{"formula": "gaseous Nb(OMe)2⁺", "case": "triplet, cation of: dimethoxoniobium", "xc": "B2GP-PLYP-D3(BJ)//ωB97X-D3(BJ)", "remark": "the singlet is spin-contaminated, so the true gap is probably about twice this", "electronic energy difference (singlet minus triplet) [eV]": 0.24}